With GGA-PBEsol, we obtain for the band of the O-H stretch of hydrogen-bonded OH bonded to Si (the lower in wavenumber of 2 such; one mode per cell) at the reacting site before the step (O)2Hf(NEtMe)2* + H2O → (O)2Hf(NEtMe)(OH)* + HNEtMe (earlier: Hf(NEtMe)4 binds at O-H and loses NEtMe as HNEtMe, then the grafted group loses NEtMe as HNEtMe to another O-H) on amorphous SiO2 with 4.1 OH per nm² (1.5 nm² cell) (remark: not checked against measurements; one small patch, and a learned potential made the glass) an infrared intensity per cell for polarization perpendicular to the surface of 0.9 km/mol.